DFT results

Compound & Symmetry & Case & Functional & Remark & Result \\
\hline
BiNbSe4 & P-6m2 & - & LDA (VWN) & - & electronic DOS in a window of about ±0.2 eV centered on the Fermi energy 0.855 states/eV per atom \\
SnGeN2 & Ima2 & +1% biaxial strain in the (001) plane, other dimensions held & GGA-PBE & doubtful: the differences between the cells may be largely numerical noise or rounding & electron effective mass m* 0.28 m_0 \\